First-principles data

Experimentally, MnNiO3 (R-3) has a saturation moment per atom of 0.152 μB (0 K). Calculations on MnNiO3 (Ibca, No. 73) with HSE06 hybrid DFT yield a magnetic moment of 0.20 Bohr magnetons per atom.